Ga2GeTe (I-42d) by PET-OMat-S (machine-learned potential) (remark: without LO-TO splitting) -> highest-frequency Γ mode without LO–TO splitting 271 cm⁻¹
V6IrCo (Pm-3) by PET-OMat-S (machine-learned potential) -> mean atomic volume 13.2 Å3/atom